* PbSc2S4 in Pnma: r²SCAN bulk modulus K 74 GPa
* Ti4Co7Ge6 in Im-3m: r²SCAN bulk modulus K 174 GPa
* Y2RuPt3Al4 in P-4m2: r²SCAN bulk modulus K 138 GPa
* YCu2Si in Cmcm: r²SCAN bulk modulus K 107 GPa
* LaNi2Ga in R-3m: r²SCAN bulk modulus K 92 GPa
* NdCu4Ag in F-43m: r²SCAN bulk modulus K 112 GPa
* YMgTl in P-62m: r²SCAN bulk modulus K 60 GPa
* Y3IrPtAgIn3 in P-6: r²SCAN bulk modulus K 99 GPa